DFT results

With DFT (PBE), we obtain for a (100)-oriented SrBaF4 surface (#31) (8.0 Å film) an ionization potential of 7.00 eV.